Computed values

Task: estimate the PBEsol on rescaled r2SCAN geometries result for (111) cleavage through a layer of substitutional Cu on Pt sites in cubic platinum (space group Fm-3m) (Cu areal density 3.72 nm⁻², i.e. 1 per 4 in-plane primitive cells, uncharged cell, interlayer spacing 2.27 Å at the cut) (remark: not checked against measurements).
Answer: change in the rigid work of separation per Cu atom (from the pure crystal's) 0.38 eV, peak traction (in rigid separation, estimated at r2SCAN's peak opening) 31.8 GPa and relative change in the peak traction (from the pure crystal's, estimated at r2SCAN's peak opening) 3.6 %